Computed values

- Na3Mn(BO3)(PO4) in P2_1/m: r²SCAN+U average volume per atom 11.8 Å³/atom
- TmCu4Al8 in I4/mmm: r²SCAN formation enthalpy -0.33 eV atom⁻¹
- Lu in R-3m: r²SCAN fractional change in magnetic moment per fractional change in volume 0.35, hydrostatic bulk modulus 46.2 GPa [experiment: Lu (hcp, P63/mmc): bulk modulus 47.6 GPa (300 K)]
- Pt3Cu2Zn in P-3m1: r²SCAN color coordinate L* 83, CIE a* -2, CIELAB yellow-blue coordinate b* 6, chroma (C*_ab) 6